r²SCAN predicts that rock-salt MgSe (Fm-3m) has an a of 5.464 Å. Measurements on MgSe (Fm-3m) find a = 5.462 Å (rock salt).